Computed values

We ran PBEsol on CsRbTeSe4 in #8 and found that its mean electron mass is 0.40 electron masses. We ran r²SCAN on the (100) surface of BaAl4 in I4/mmm (13.6 Å film) and found that its work function is 3.5 eV. We ran PBEsol on CoPtSi2 in #31 and found that its lattice constant a is 3.421 Å, its lattice constant b is 5.246 Å, its lattice constant c is 5.872 Å, its density is 9.775 g/cm³, its mean distance to the nearest neighbour is 2.318 Å and its shortest distance between two atoms is 2.309 Å. We ran MACE-MPA-0 (machine-learned potential) on AgGaSeS in #24 and found that its volume is 24 Å³ per atom.